Calculated properties

HF-dosed clean amorphous HfO2, 0.8 HF/nm², recoil ejection of F from the surface, 1.19 nm² slab at 0 K, F launched at 7.94 eV along the outward normal from 0.21 Å below the top atom, 1 bond to substrate Hf, single run; r2SCAN molecular dynamics (remark: the fragment may still share charge with the slab where its flight was stopped; a learned potential made the glass); gain in potential energy (at 6.2 fs) 1.44 eV; gain in potential energy (at 13.25 fs) 3.06 eV; gain in potential energy (at 19.95 fs) 4.00 eV; gain in potential energy (at 28.84 fs) 4.83 eV; gain in potential energy (at 37.84 fs) 5.34 eV; gain in potential energy (at 48.34 fs) 5.64 eV